According to HSE06 hybrid DFT, titanium at the gallium position (Ti_Ga) in zinc-blende gallium monophosphide (F-43m) (charge -1, spin 1, about Td symmetry, nucleus: P with 4 Ga at 2.35 to 2.36 Å, 5.97 Å from the atom with the most spin, mean of 12 alike) (remark: the isotropic part lacks core polarization) has an isotropic ³¹P hyperfine coupling a of 3.04 MHz and an axial ³¹P hyperfine coupling b (A∥ = a + 2b) of 0.39 MHz.